crystal & space group & case & theory & remark & result \\
\hline
Ga$_2$O$_3$ (amorphous) & - & O atom (bonded to 3 Ga; 3.54 Å from the defect) at interstitial H (charge -1; as H on metal; nearest metals Ga at 1.5 Å, Ga at 2.9 Å, Ga at 2.9 Å, Ga at 3.0 Å and Ga at 3.3 Å) & HSE06 on r2SCAN geometries & such values missed their lab check; a learned potential made the glass; usually not the lowest form at this charge & quadrupole coupling C_Q of ¹⁷O 6.11 MHz \\
monoclinic HfZrO$_4$ & Pc, #7 & Ta$_{Hf}$–O$_{i}$ complex, polar orthorhombic phase, Hf and Zr in alternate (001) planes, charge +1, at a 3-fold site of O, C1 symmetry, local vibrational mode: the only one, mainly a stretch of O-O & RPBE at r2SCAN's lattice & its lab check passed, but had no case like this & harmonic wavenumber 904 cm-1 \\
the reaction HCN* → CN* + H* on Al/Ni-terminated NiAl(110) precovered with 7.5 Al(CH3) per nm² & - & 0.94 nm² cell & r2SCAN+rVV10//rev-vdW-DF2 & the same calculation in rev-vdW-DF2 missed its lab check on clean surfaces' barriers; an adsorbed state may be short-lived; the barrier may be too high, as the path starts above the reactants' lowest state; the saddle has no imaginary mode on a rigid slab; the layer rearranges into a higher form than its reference, and a lower one may exist & activation barrier from the adsorbed reactant 2.09 eV \\
bare α-Al$_2$O$_3$ (0001) substrate & - & C atom (bonded to 3 H and C; one of 2 alike) of intact adsorbed iPrOH, at a coverage of 0.73/nm² & PBEsol ΔSCF on r2SCAN+rVV10 geometries & - & core-level C 1s binding energy (from the vacuum level of the adsorbate-free surface, calibrated to one measured line) 290.40 eV \\
a single Ru adatom on W(110) with Cu in a quarter of its top layer & - & - & RPBE & the same calculation in r2SCAN+rVV10 missed its lab check on metal adatoms; the added element's arrangement is assumed & adsorption energy from the free atom (negative if bound) -6.192 eV \\
rutile SnO2 & P42/mnm & In on Sn's site, charge -1, no free-carrier scattering, 1e20 defects/cm³ & HSE06 (partly with r2SCAN force constants) + T-matrix and Boltzmann transport & the same calculation in r2SCAN missed its lab check on dopants that give free carriers; the defect's scattering is probably a little low & mean phonon-defect scattering rate (1.5 THz) 0.095 ns⁻¹; mean phonon-defect scattering rate (2 THz) 0.35 ns⁻¹; mean phonon-defect scattering rate (3 THz) 7.2 ns⁻¹; mean phonon-defect scattering rate (4 THz) 14 ns⁻¹; mean phonon-defect scattering rate (6 THz) 21 ns⁻¹; mean phonon-defect scattering rate (8 THz) 49 ns⁻¹ \\
an O vacancy near the interface of Al2O3 on GaN(0001) & - & 0.8 Å into the amorphous Al2O3 from interface 1, the Ga face, (0001), of GaN against Al2O3, total charge 0, reaction: the O vacancy + H2 → 2 H on its cations & HISS & one path at one site in one model; not checked against measurements & energy of the initial state relative to the neutral site alone and H2 in the gas 0.77 eV; energy of the transition state relative to the neutral site alone and H2 in the gas 2.11 eV; energy of the final state relative to the neutral site alone and H2 in the gas -0.26 eV \\
diamond-cubic Ge & Fd$\bar{3}$m, #227 & Sn$_{Ge}$–H$_{i}$ complex, at the measured lattice, charge -1, atom: Ge with 1 H at 1.66 Å, 3 Ge at 2.43 Å and 1 Sn at 2.81 Å, 1.7 Å from the defect & PBEsol ΔSCF on r2SCAN geometries & such values missed their lab check; one k-point can split like atoms by about 0.3 eV & core-level Ge 2p binding-energy shift (relative to the perfect crystal) -0.45 eV \\